DFT results

free-standing (211) slab of antipolar orthorhombic (Pbca) HfO2 with 5 cation layers, H2O adsorbed on both surfaces at 8 per 89 Å² each, indexed to lattice parameters 10.0, 5.2 and 5.0 Å by r2SCAN+rVV10 (remark: not checked against measurements) => mean cation–anion bond length in cation layer 1 (numbered from the surface, average of the two faces) 2.135 angstrom, mean cation–anion bond length in cation layer 2 (numbered from the surface, average of the two faces) 2.133 angstrom, mean cation–anion bond length in cation layer 3 (numbered from the surface, average of the two faces) 2.133 angstrom
a free-standing (111) film of 5 cation layers cut from non-polar orthorhombic (Pbcn) ZrO2, indexed on a 5.0 × 5.6 × 5.2 Å cell, with 4 H2O taken up on each face per 48 Å² cell by r2SCAN+rVV10 (remark: not checked against measurements; the Pbcn crystal isn't quite a minimum) => mean cation–anion bond length in cation layer 1 (numbered from the surface, average of the two faces) 2.094 angstrom, mean cation–anion bond length in cation layer 2 (numbered from the surface, average of the two faces) 2.096 angstrom, mean cation–anion bond length in cation layer 3 (numbered from the surface, average of the two faces) 2.097 angstrom
free-standing (100) slab of polar orthorhombic (Pca21) Hf0.5Zr0.5O2 with 12 cation layers, c-axis polarization, alternating hafnium and zirconium planes, uncovered surfaces by r2SCAN+rVV10 (remark: not checked against measurements) => avg. bond length (cation layer no. 1 from the +P surface) 2.053 angstrom, avg. bond length (cation layer no. 2 from the +P surface) 2.116 angstrom, avg. bond length (cation layer no. 3 from the +P surface) 2.132 angstrom, avg. bond length (cation layer no. 4 from the +P surface) 2.137 angstrom, avg. bond length (cation layer no. 5 from the +P surface) 2.138 angstrom, avg. bond length (cation layer no. 6 from the +P surface) 2.139 angstrom